crystal; system; theory; remark; isotropic ⁶⁹Ga hyperfine coupling a [MHz]; axial ⁶⁹Ga hyperfine coupling b (A∥ = a + 2b) [MHz]
alpha-GaN; platinum atom occupying a gallium lattice site (PtGa), charge +1, spin 1, about Cs symmetry, nucleus: Ga with 4 N at 1.93 to 1.99 Å, 3.16 Å from the atom with the most spin, mean of 2 alike; PBEsol on HSE06 geometries; "the ground state is unsure; the isotropic part lacks core polarization"; -8.13; 0.41